alpha-quartz silica (space group P3121), +2.4% equibiaxial strain in (0001) by revPBE -> electron effective mass 0.51 mₑ [lab value: SiO2 (amorphous): electron mass = 0.5 m_e (film, tunnelling effective mass, thermally grown thin oxide, Fowler-Nordheim tunnelling)]
ordered Si0.5Ge0.5 (space group I-4m2) by r²SCAN -> N(E) within ~0.2 eV of E_F 0.341 states/eV per atom, ⟨v_F⟩ 13.64 10⁵ m/s
Cs6OI4 (space group R-3c) by GGA-PBE -> C33 19.03 GPa, C44 4.81 GPa, VRH Poisson's ratio 0.248, polycrystalline longitudinal sound velocity 1.967 km/s, polycrystalline shear wave velocity 1.138 km/s, Θ_D (elastic) 99.66 K
Ga6Te2Se3S (space group Cm) by LDA -> electron effective mass 0.14 mₑ
Mg2SnBr6, sheet, +1.6% biaxial strain in its plane by GGA-PBEsol -> average nearest-neighbor distance 2.714 Å, geometric thickness (center to center of the outermost atoms) 3.196 Å, shortest Sn–neighbor distance in the first coordination shell 2.962 Å, distance from tin to the furthest atom in its first coordination sphere 2.986 Å
AlVO4 (aluminium vanadate) (space group I41/a) by GGA-PBEsol -> average volume per atom 10 Å³ per atom
Pb2HfSnO6 (space group P4/mmm) by GGA-PBEsol -> cell parameter a 4.103 Å, unit-cell parameter c 8.133 Å, theoretical density 9.793 g/cm^3, average nearest-neighbor distance 2.207 Å, shortest Hf–neighbor distance in the first coordination shell 2.045 Å, distance from hafnium to the furthest atom in its first coordination sphere 2.052 Å
Ni (nickel) (space group Fd-3m) by GGA-PBE -> bulk elastic modulus 170 GPa [lab value: Ni (fcc, Fm-3m): bulk modulus = 188 GPa (0 K)]
ScFe6Ga6 (space group Immm) by LDA -> total magnetic moment per atom 0.7 Bohr magnetons per atom
CaCoNiAs2 (space group I-4m2), -1% equibiaxial strain in (110) by LDA -> N(E) within ~0.2 eV of E_F 0.865 states/eV per atom, spin polarization near the Fermi level -18.66 %, highest spin magnetic moment among all atomic sites 0.328 μB
Tm3Co2Si3 (space group Cmcm) by GGA-PBE -> average volume per atom 17 Å³ per atom
ZrTiGeSi3 (space group C2), -1% biaxial strain in the (001) plane by r²SCAN -> N(E) within ~0.2 eV of E_F 0.333 states/eV per atom
ZnSnN2 (zinc tin nitride) (space group P3m1) by r²SCAN (remark: doubtful: it includes the strain energy of another functional's geometry) -> enthalpy of formation 0.0 eV/atom
VSbO5 (space group Amm2) by LDA -> average volume per atom 12 Å³ per atom
TaMo5 (space group P2/m), under uniaxial strain of +3% in the [010] direction, other dimensions fixed by GGA-PBE -> N(E) within ~0.2 eV of E_F 0.505 states/eV per atom
SnCd2Te3 (space group I4/mmm) by GGA-PBE -> average volume per atom 30 Å³ per atom